Relaxed structures from a DFT study of these cases:
- a regular As-As bond with added H and OH near the interface of Al2O3 on As-terminated In0.5Ga0.5As(001)
- a regular As-As bond near the interface of Al2O3 on As-terminated In0.5Ga0.5As(001)

They can include metastable forms and reference structures, such as a clean host or a free molecule. Learned potentials proposed many of the starting structures, and made any amorphous part.

A periodic cell (Al58As56Ga24H6In24O82), relaxed in r2SCAN:
250
Lattice="11.849 0 0 0 11.7451 0 -0.5169 -0.4714 31.2563" pbc="T T T"
As 0.93 0.735 0.211
As 7.964 2.094 0.201
As 4.154 4.716 0.192
As 8.11 7.726 0.248
As 10.649 4.839 0.397
H 5.259 5.741 0.396
As 0.676 6.5 0.5
As 3.479 9.359 0.624
As 9.594 9.689 0.623
In 11.803 2.755 1.546
In 5.798 8.717 1.542
Ga 2.654 11.471 1.587
Ga 8.525 0.007 1.709
In 5.73 2.939 1.65
Ga 2.63 5.709 1.889
Ga 9.002 5.935 1.853
In 11.686 8.609 1.872
As 4.112 1.306 2.988
As 10.08 1.383 3.087
As 7.384 4.409 3.096
As 4.185 7.188 3.166
As 7.257 10.178 3.187
As 1.421 4.109 3.281
As 1.394 10.131 3.283
As 10.133 7.284 3.504
Ga 8.684 2.822 4.554
In 11.58 11.612 4.641
In 5.653 11.66 4.615
Ga 2.848 2.714 4.652
In 5.709 5.709 4.67
Ga 2.801 8.632 4.651
Ga 8.645 8.751 4.747
In 11.716 5.634 4.754
As 1.416 1.284 6.1
As 7.317 1.356 6.059
As 4.163 4.194 6.143
As 10.016 4.22 6.134
As 1.448 7.177 6.144
As 7.279 7.222 6.138
As 4.119 10.146 6.113
As 10.033 10.177 6.182
Ga 8.662 -0.094 7.576
In 5.756 2.762 7.623
In 11.665 2.763 7.566
Ga 2.784 5.687 7.573
Ga 8.662 5.741 7.571
In 11.655 8.645 7.588
In 5.703 8.694 7.613
Ga 2.75 11.571 7.592
As 10.05 1.324 9.044
As 1.394 4.253 9.036
As 4.118 7.165 9.035
As 4.13 1.286 9.066
As 7.318 4.284 9.071
As 10.028 7.191 9.054
As 1.394 10.115 9.071
As 7.319 10.173 9.052
In 11.639 -0.148 10.52
Ga 2.76 2.781 10.485
Ga 8.708 2.81 10.49
In 5.687 5.731 10.543
In 11.603 5.681 10.507
Ga 2.746 8.597 10.501
Ga 8.667 8.692 10.514
In 5.747 -0.139 10.568
As 4.168 10.032 11.936
As 1.369 1.37 11.961
As 7.352 1.398 11.99
As 4.106 4.217 12
As 10.051 4.199 12.02
As 1.344 7.144 11.964
As 7.291 7.211 11.984
As 10.042 10.15 11.995
Ga 2.791 -0.18 13.243
Ga 8.745 -0.033 13.445
Ga 2.643 5.62 13.42
Ga 8.628 5.686 13.392
In 11.604 8.616 13.438
In 5.782 2.852 13.514
In 5.727 8.636 13.546
In -0.201 2.771 13.569
As 4.108 1.259 14.73
As 1.368 10.238 14.709
As 4.008 7.045 14.856
As 9.941 7.121 14.852
As 7.383 10.27 14.864
As 10.083 1.333 15.116
As 1.353 4.233 15.1
As 7.307 4.388 15.052
Ga 2.675 8.706 16.072
In 5.744 0.018 16.315
Ga 8.772 8.787 16.281
Ga 2.75 2.515 16.368
In -0.099 -0.226 16.534
Ga 8.715 2.938 16.513
In 11.44 5.694 16.468
In 5.511 5.693 16.575
As 0.676 7.932 17.436
As 4.694 9.559 17.376
As 6.601 7.935 17.56
As 2.109 0.541 17.713
As 4.512 3.514 17.708
H 8.435 0.333 17.795
As 7.351 1.389 17.878
As 10.624 9.502 17.859
As 9.897 4.479 18.233
H 4.295 9.693 18.834
H 1.115 7.751 18.879
Al 2.943 3.933 19.392
O 9.601 -0.264 19.741
O 1.341 4.649 19.723
O 6.778 5.9 19.702
H 10.853 6.98 19.722
Al -0.221 3.717 19.84
O -0.019 1.935 19.921
Al 1.551 1.031 20.013
Al 8.569 5.885 20.058
O 9.993 7.117 20.134
Al 6.686 7.9 20.064
O 6.852 9.699 20.153
O 4.591 0.349 20.285
Al 7.467 1.785 20.372
Al 10.403 1.029 20.504
O 9.164 2.333 20.515
O 2.727 2.442 20.5
O 3.745 5.136 20.507
Al 8.339 10.65 20.535
Al 4.451 1.962 20.744
O 6.031 2.813 20.692
Al 5.393 5.748 20.798
Al 5.695 10.914 20.813
Al 2.085 5.819 21.028
O 5.187 7.529 20.983
O 7.198 0.177 21.097
O 1.175 -0.152 21.229
O 7.964 7.393 21.243
O 2.554 7.508 21.391
O 11.133 3.847 21.583
O 8.69 4.943 21.568
O 0.376 6.372 21.603
Al 9.839 8.121 21.669
O 9.152 9.802 21.846
O -0.292 8.906 21.873
Al 9.316 3.361 21.994
Al 3.998 8.363 22.033
O 4.717 10.058 22.062
O 10.526 0.73 22.273
O 6.158 5.188 22.335
Al 0.683 10.39 22.347
Al 6.131 3.401 22.428
Al 1.044 7.836 22.406
O 7.738 2.529 22.537
O 4.343 2.657 22.475
O 1.951 4.744 22.495
Al 0.145 4.988 22.626
Al 7.907 6.142 22.719
Al 2.692 3.227 22.857
O 1.995 9.383 23.006
O 9.531 7.087 23.11
Al 9.757 10.749 23.218
Al 11.367 1.86 23.351
O 1.224 2.396 23.363
Al 4.777 10.982 23.628
O 5.881 0.752 23.711
O 10.037 3.009 23.658
O 4.086 7.731 23.72
O 11.449 10.738 23.81
Al 7.491 1.442 23.928
O 8.482 -0.023 23.959
O 3.533 0.526 24.137
O 1.219 7.306 24.112
O 7.124 7.176 24.157
O 6.092 3.184 24.255
O 8.281 4.936 24.293
O -0.396 5.139 24.324
Al 4.646 1.952 24.417
O 6.137 10.03 24.391
O 9.093 9.417 24.532
O 3.229 3.325 24.639
Al 8.876 7.675 24.635
Al 2.583 8.561 24.577
Al 5.436 7.235 24.74
Al 9.891 4.359 24.851
O 3.764 9.974 24.875
Al 6.696 4.657 25.031
Al 7.74 10.423 24.962
O -0.125 1.435 25.066
O 5.145 5.527 25.231
Al 1.477 2.394 25.253
Al 0.818 6.056 25.331
Al -0.143 -0.287 25.394
Al 3.017 -0.288 25.686
O 7.924 1.676 25.72
Al 3.646 4.654 25.804
O 2.489 5.909 25.939
O 1.351 10.753 25.936
O 9.554 6.934 26.025
Al 5.335 9.861 26.014
O 4.96 1.976 26.234
O 2.449 1.315 26.291
O 0.976 3.708 26.263
O 5.345 8.1 26.301
O 2.237 8.446 26.332
O 9.847 3.492 26.394
O 10.288 -0.01 26.461
Al 9.575 1.676 26.509
O 7.134 10.256 26.603
Al 6.591 2.338 26.696
O 6.831 4.104 26.689
O 0.311 6.695 26.919
O 4.426 11.135 26.881
Al 10.606 7.534 27.265
O 11.156 9.235 27.279
Al 1.142 9.559 27.348
O 3.546 3.87 27.435
Al 3.524 2.053 27.519
Al 2.154 6.985 27.477
Al 1.107 3.663 27.998
Al 5.223 7.619 28.029
Al 10.626 10.816 27.985
Al 9.7 3.713 28.232
O 3.847 6.531 28.242
O 9.408 1.929 28.292
Al 6.773 4.845 28.291
Al 7.699 10.022 28.274
O 6.925 2.028 28.367
O 6.605 6.578 28.397
O 8.407 8.469 28.4
O 0.468 11.139 28.364
O 1.871 2.143 28.621
Al 4.765 11.239 28.644
O 11.349 4.103 28.679
O 8.475 4.905 28.726
O 1.698 5.285 28.715
O 1.782 8.449 28.668
O 9.063 11.114 28.734
O 4.719 9.161 28.764
O 4.473 1.354 28.885
O 10.351 6.757 28.858
Al 3.64 4.893 28.966
O 6.555 11.187 29.008
Al 8.443 6.848 29.081
Al 8.034 0.828 29.159
O 5.454 4.103 29.19
O 2.988 11.047 29.178
Al 1.561 0.466 29.339
Al -0.083 5.724 29.357
Al 3.078 9.281 29.573
Al 5.71 2.363 29.656
H 9.511 9.407 30.452

A periodic cell (Al58As56Ga24H6In24O82, charge +1, net moment 1 μB), relaxed in r2SCAN:
250
Lattice="11.849 0 0 0 11.7451 0 -0.5169 -0.4714 31.2563" pbc="T T T"
As 0.929 0.736 0.241
As 7.941 2.068 0.229
As 4.125 4.689 0.19
As 8.154 7.71 0.269
As 10.651 4.835 0.388
H 5.214 5.734 0.378
As 0.667 6.504 0.446
As 9.606 9.699 0.624
As 4.01 9.939 0.641
In 11.803 2.775 1.565
Ga 8.54 0.013 1.73
In 5.752 2.969 1.659
In 5.982 8.621 1.692
Ga 2.633 11.666 1.738
Ga 2.59 5.68 1.853
Ga 9.045 5.932 1.88
In 11.69 8.602 1.856
As 4.167 1.386 3.078
As 10.097 1.397 3.096
As 7.413 4.429 3.098
As 4.135 7.219 3.105
As 1.425 4.122 3.304
As 1.432 10.116 3.255
As 7.337 10.203 3.27
As 10.175 7.296 3.52
Ga 8.715 2.843 4.578
In 5.748 5.769 4.641
In 11.63 11.637 4.636
In 5.693 -0.069 4.67
Ga 2.881 2.78 4.709
Ga 2.836 8.671 4.679
In 11.749 5.66 4.792
Ga 8.726 8.771 4.803
As 1.462 1.301 6.107
As 7.364 1.379 6.082
As 4.219 4.264 6.147
As 7.326 7.24 6.141
As 4.16 10.158 6.14
As 10.054 4.231 6.152
As 1.499 7.201 6.159
As 10.118 10.201 6.208
Ga 8.72 -0.076 7.596
In 5.804 2.801 7.637
In 11.713 2.777 7.588
Ga 2.841 5.729 7.605
Ga 8.705 5.749 7.596
In -0.125 8.669 7.632
In 5.762 8.703 7.634
Ga 2.793 11.598 7.622
As 1.451 4.276 9.039
As 4.181 1.319 9.076
As 10.108 1.332 9.056
As 7.372 4.295 9.096
As 4.192 7.181 9.061
As 10.087 7.199 9.066
As 1.463 10.136 9.105
As 7.376 10.185 9.056
In -0.158 -0.132 10.549
Ga 2.811 2.815 10.512
Ga 8.769 2.809 10.509
In -0.173 5.702 10.538
Ga 2.839 8.624 10.528
Ga 8.728 8.704 10.526
In 5.791 -0.136 10.576
In 5.743 5.73 10.583
As 1.425 1.393 11.971
As 7.418 1.375 11.987
As 4.167 4.224 12.047
As 10.127 4.193 12.023
As 1.461 7.151 11.969
As 7.358 7.218 11.989
As 4.229 10.054 11.985
As 10.102 10.147 12.008
Ga 2.831 -0.145 13.282
Ga 8.705 5.687 13.378
In -0.117 8.64 13.412
Ga 8.788 -0.054 13.469
In 5.832 2.787 13.516
Ga 2.752 5.669 13.495
In -0.127 2.785 13.602
In 5.812 8.633 13.577
As 1.376 10.308 14.743
As 4.175 1.227 14.787
As 10.118 7.09 14.772
As 7.466 10.237 14.904
As 7.343 4.366 14.987
As 4.055 7.16 14.957
As 10.146 1.326 15.127
As 1.439 4.239 15.137
Ga 8.995 8.759 16.17
Ga 2.688 8.884 16.206
Ga 2.845 2.536 16.403
Ga 8.685 2.883 16.436
In 5.628 11.482 16.368
In 5.589 5.692 16.53
In 11.528 5.71 16.502
In -0.066 -0.209 16.618
As 7.342 7.456 17.48
As 0.736 7.937 17.48
As 4.682 9.29 17.567
H 8.411 6.382 17.72
H 8.388 0.3 17.753
As 2.113 0.648 17.818
As 7.283 1.34 17.762
As 4.567 3.545 17.786
As 10.685 9.469 17.888
As 9.989 4.411 18.255
H 1.165 7.746 18.92
H 3.559 10.704 19.146
O 4.221 9.995 19.288
Al 2.971 3.985 19.445
O 9.541 -0.286 19.749
O 1.364 4.68 19.757
Al -0.18 3.711 19.875
Al 8.596 5.691 19.949
O 6.826 5.873 19.858
Al 6.912 7.823 19.882
O -0.036 1.925 20.004
Al 1.565 1.075 20.133
O 6.853 9.594 20.064
Al 7.402 1.72 20.204
O 8.744 7.457 20.436
O 4.413 0.427 20.465
Al 10.348 1.013 20.491
O 9.084 2.3 20.52
Al 8.229 10.639 20.494
Al 5.45 10.773 20.545
O 3.775 5.177 20.586
O 2.696 2.557 20.699
O 6.075 2.823 20.725
Al 4.462 2.043 20.813
O 7.017 0.131 20.899
Al 5.429 5.757 20.907
Al 2.077 5.855 21.059
O 5.407 7.527 21.055
O 1.152 -0.135 21.303
O 2.578 7.529 21.428
O 11.11 3.859 21.589
O 8.705 4.942 21.592
O 0.329 6.403 21.615
Al 9.805 8.24 21.675
O -0.354 8.905 21.868
O 9.043 9.853 21.873
Al 9.302 3.308 22.002
Al 4.101 8.324 22.004
O 4.695 10.024 22.043
O 10.472 0.708 22.27
O 6.21 5.148 22.436
Al 1.029 7.852 22.428
Al 0.624 10.403 22.389
O 4.389 2.711 22.532
Al 6.165 3.348 22.482
O 1.929 4.777 22.52
O 7.765 2.542 22.648
Al 0.128 4.996 22.631
Al 2.667 3.214 22.733
Al 7.911 5.896 22.911
O 9.273 7.148 23.007
O 1.881 9.388 23.076
Al 9.699 10.839 23.196
Al 11.382 1.821 23.33
O 1.21 2.407 23.306
Al 4.77 10.983 23.568
O 10.069 2.975 23.663
O 4.069 7.71 23.717
O 5.861 0.753 23.753
O 11.372 10.73 23.828
O 8.445 0.011 24.007
Al 7.449 1.468 24.013
O 3.506 0.514 24.12
O 1.196 7.277 24.129
O 7.068 7.049 24.24
O 6.099 3.154 24.333
O 11.402 5.156 24.324
Al 4.605 1.946 24.427
O 8.295 4.848 24.377
O 6.105 10.008 24.373
O 9.03 9.426 24.532
O 3.182 3.297 24.623
Al 8.783 7.705 24.633
Al 2.552 8.552 24.584
Al 5.368 7.184 24.775
Al 9.925 4.266 24.885
O 3.734 9.96 24.862
O -0.071 1.4 25.025
Al 7.69 10.437 24.958
Al 6.661 4.643 25.102
Al 1.496 2.391 25.201
O 5.092 5.481 25.275
Al 0.797 6.022 25.344
Al -0.16 -0.294 25.401
Al 2.988 -0.302 25.668
O 7.881 1.649 25.805
Al 3.586 4.608 25.802
O 2.469 5.9 25.956
O 9.537 6.962 25.98
Al 5.288 9.847 25.984
O 1.323 10.734 25.96
O 0.956 3.709 26.223
O 2.421 1.299 26.283
O 4.912 1.963 26.261
O 5.305 8.086 26.314
O 9.839 3.438 26.44
O 2.213 8.432 26.362
O 10.293 0.014 26.491
Al 9.512 1.647 26.588
O 7.082 10.254 26.599
Al 6.535 2.327 26.739
O 6.807 4.089 26.747
O 0.282 6.665 26.943
O 4.386 11.107 26.886
Al 10.576 7.531 27.238
O 11.131 9.225 27.284
O 3.489 3.841 27.447
Al 1.116 9.546 27.366
Al 3.482 2.023 27.521
Al 2.14 6.96 27.483
Al 1.088 3.646 27.965
Al 5.203 7.598 28.037
Al 10.594 10.8 27.994
Al 9.675 3.693 28.282
Al 6.744 4.823 28.344
O 3.826 6.516 28.267
Al 7.654 10.016 28.261
O 9.36 1.918 28.365
O 6.873 2.012 28.411
O 6.58 6.559 28.424
O 8.354 8.462 28.399
O 0.43 11.108 28.406
O 1.821 2.119 28.613
Al 4.73 11.223 28.641
O 11.334 4.1 28.664
O 1.68 5.272 28.699
O 1.75 8.416 28.715
O 9.021 11.102 28.728
O 8.45 4.892 28.764
O 10.308 6.754 28.832
O 4.686 9.128 28.787
O 4.419 1.328 28.906
Al 3.606 4.87 28.965
O 6.515 11.171 29.02
Al 8.416 6.841 29.067
Al 7.984 0.805 29.187
O 5.406 4.083 29.213
O 2.944 11.016 29.174
Al 1.528 0.454 29.342
Al -0.095 5.738 29.285
Al 3.054 9.258 29.559
Al 5.65 2.34 29.684
H 9.495 9.407 30.444

A periodic cell (Al58As56Ga24H6In24O82, charge +2), relaxed in r2SCAN:
250
Lattice="11.849 0 0 0 11.7451 0 -0.5169 -0.4714 31.2563" pbc="T T T"
As 7.942 2.077 0.21
As 4.113 4.704 0.168
As 0.598 6.522 0.221
As 8.288 7.786 0.206
As 0.929 0.711 0.282
As 10.629 4.814 0.303
H 5.198 5.75 0.365
As 9.718 9.786 0.599
As 3.748 9.519 0.919
In 6.203 8.866 1.429
In -0.015 2.821 1.545
In 5.695 2.97 1.592
Ga 8.586 0.082 1.719
Ga 2.462 5.768 1.66
Ga 9.096 5.94 1.833
In 11.754 8.572 1.782
Ga 2.565 11.613 1.842
As 3.877 7.619 2.625
As 4.152 1.387 3.043
As 7.39 4.465 2.985
As 10.088 1.506 3.079
As 1.44 4.229 3.239
As 7.377 10.285 3.248
As 1.265 10.188 3.326
As 10.19 7.331 3.465
Ga 2.872 2.844 4.626
Ga 8.687 2.917 4.567
Ga 2.742 8.764 4.628
In 5.687 -0.024 4.653
In 11.546 0.035 4.688
In 5.933 5.775 4.689
Ga 8.775 8.836 4.749
In 11.743 5.701 4.768
As 4.194 4.381 6.049
As 1.467 1.4 6.079
As 7.343 1.441 6.055
As 10.038 4.292 6.131
As 1.489 7.253 6.123
As 7.361 7.365 6.139
As 4.133 10.199 6.089
As 10.092 10.266 6.214
Ga 2.788 -0.081 7.584
Ga 8.687 -0.015 7.599
In 11.701 2.844 7.584
In 5.788 2.896 7.59
Ga 2.828 5.809 7.588
Ga 8.716 5.807 7.601
In -0.121 8.735 7.613
In 5.726 8.783 7.626
As 4.172 1.399 9.027
As 10.098 1.385 9.038
As 1.447 4.345 9.016
As 4.186 7.236 9.047
As 10.089 7.27 9.05
As 7.349 10.246 9.049
As 7.359 4.357 9.074
As 1.462 10.207 9.077
In -0.168 -0.081 10.54
Ga 2.799 2.872 10.493
Ga 8.757 2.861 10.497
In 11.669 5.763 10.531
Ga 2.828 8.687 10.514
Ga 8.713 8.761 10.519
In 5.77 -0.058 10.56
In 5.734 5.783 10.582
As 1.416 1.447 11.951
As 7.408 1.428 11.975
As 10.118 4.245 12.003
As 4.158 4.269 12.031
As 1.453 7.212 11.956
As 7.353 7.268 11.978
As 4.219 10.116 11.962
As 10.094 10.195 11.995
Ga 2.817 -0.096 13.27
Ga 8.696 5.73 13.375
In -0.135 8.682 13.414
Ga 8.775 -0.012 13.464
In 5.822 2.834 13.513
Ga 2.74 5.715 13.48
In -0.139 2.832 13.591
In 5.8 8.686 13.563
As 1.367 10.352 14.73
As 4.162 1.271 14.775
As 10.106 7.125 14.776
As 4.048 7.202 14.934
As 7.452 10.278 14.9
As 7.337 4.405 14.983
As 10.139 1.366 15.113
As 1.429 4.284 15.124
Ga 8.972 8.79 16.176
Ga 2.681 8.923 16.189
In 5.612 -0.215 16.365
Ga 2.834 2.577 16.396
Ga 8.682 2.917 16.435
In 5.569 5.729 16.52
In 11.52 5.743 16.51
In -0.075 -0.174 16.612
As 7.325 7.471 17.488
As 0.732 7.976 17.467
As 4.685 9.322 17.54
H 8.385 0.323 17.735
H 8.39 6.388 17.704
As 2.108 0.679 17.808
As 7.283 1.367 17.757
As 4.557 3.581 17.775
As 10.675 9.503 17.882
As 10 4.417 18.265
H 1.167 7.792 18.905
H 3.555 10.688 19.156
O 4.222 9.982 19.28
Al 2.972 3.976 19.461
O 9.525 -0.293 19.752
O 1.363 4.668 19.791
Al -0.181 3.703 19.904
O 6.824 5.858 19.875
Al 6.908 7.8 19.9
O -0.038 1.914 20.018
Al 8.595 5.671 19.96
Al 1.566 1.065 20.137
O 6.842 9.569 20.084
Al 7.402 1.707 20.203
O 8.746 7.438 20.431
O 4.391 0.396 20.487
Al 10.344 0.998 20.493
O 9.083 2.286 20.534
Al 8.219 10.621 20.494
O 3.774 5.152 20.616
Al 5.439 10.747 20.553
O 2.703 2.543 20.709
O 6.066 2.797 20.739
Al 4.457 2.01 20.837
O 7.005 0.115 20.89
Al 5.428 5.732 20.927
Al 2.074 5.826 21.1
O 5.401 7.5 21.085
O 1.151 -0.156 21.298
O 2.564 7.499 21.464
O 11.118 3.833 21.626
O 8.702 4.913 21.6
O 0.324 6.363 21.679
Al 9.8 8.217 21.674
O -0.354 8.876 21.862
O 9.041 9.832 21.872
Al 9.306 3.286 22.021
Al 4.09 8.293 22.031
O 4.686 9.993 22.055
O 10.473 0.682 22.274
Al 0.63 10.374 22.379
Al 6.162 3.313 22.498
O 6.208 5.115 22.459
Al 1.01 7.827 22.461
O 4.389 2.67 22.555
O 1.948 4.759 22.567
O 7.767 2.519 22.664
Al 0.146 4.95 22.695
Al 2.673 3.188 22.755
Al 7.906 5.856 22.923
O 9.246 7.123 22.999
O 1.884 9.366 23.087
Al 9.711 10.829 23.175
Al 11.392 1.797 23.329
O 1.214 2.388 23.311
Al 4.767 10.948 23.577
O 10.077 2.945 23.689
O 5.869 0.713 23.755
O 4.048 7.681 23.751
O 11.369 10.677 23.822
O 8.448 -0.029 24.001
Al 7.46 1.43 24.014
O 3.509 0.464 24.15
O 1.126 7.313 24.198
O 7.058 6.997 24.289
Al 4.61 1.899 24.439
O 6.092 3.119 24.355
O 8.29 4.814 24.394
O 11.412 5.124 24.394
O 6.093 9.965 24.386
O 9.027 9.385 24.549
O 3.182 3.235 24.648
Al 8.787 7.667 24.63
Al 2.533 8.539 24.609
Al 5.351 7.155 24.806
Al 9.918 4.235 24.914
O 3.737 9.92 24.895
Al 7.686 10.399 24.94
O -0.04 1.324 25
Al 6.636 4.628 25.102
Al 1.51 2.314 25.22
O 5.05 5.453 25.294
Al -0.147 -0.36 25.394
Al 0.704 6.096 25.431
Al 2.988 -0.361 25.7
O 7.912 1.615 25.799
Al 3.537 4.569 25.809
O 9.627 6.935 25.934
O 2.382 5.835 25.986
Al 5.289 9.815 26.005
O 1.326 10.653 25.97
O 2.43 1.222 26.322
O 4.939 1.849 26.265
O 0.964 3.563 26.295
O 5.31 8.06 26.357
O 2.216 8.357 26.396
O 10.353 0.007 26.529
O 9.832 3.409 26.468
Al 9.533 1.622 26.601
O 7.091 10.239 26.594
Al 6.552 2.283 26.715
O 6.787 4.054 26.747
O 4.34 10.985 26.984
O 0.235 6.625 27.149
Al 10.346 7.66 27.335
O 11.159 9.236 27.341
O 3.549 3.763 27.432
Al 1.147 9.481 27.406
Al 3.525 1.945 27.525
Al 2.192 6.901 27.521
Al 1.105 3.531 28.019
Al 10.689 10.834 28.039
Al 5.207 7.554 28.07
O 8.527 8.383 28.186
Al 7.744 9.955 28.21
Al 9.688 3.655 28.316
Al 6.742 4.786 28.339
O 3.864 6.439 28.257
O 6.895 1.919 28.379
O 9.389 1.87 28.39
O 6.609 6.54 28.448
O 0.546 11.06 28.459
O 11.353 4.079 28.647
O 1.893 2.042 28.686
O 1.748 5.176 28.674
O 9.078 11.05 28.736
Al 4.764 11.114 28.726
O 8.438 4.841 28.765
O 10.237 6.709 28.843
O 1.805 8.358 28.761
O 4.453 1.237 28.92
Al 3.623 4.786 28.945
Al -0.05 5.804 28.946
O 4.708 9.023 28.931
O 6.575 11.045 29.045
Al 8.415 6.788 29.051
Al 8.016 0.746 29.185
O 5.433 4.016 29.219
Al 1.627 0.386 29.443
O 3.045 10.913 29.455
Al 5.688 2.272 29.652
Al 3.081 9.128 29.706
H 9.607 9.499 30.421
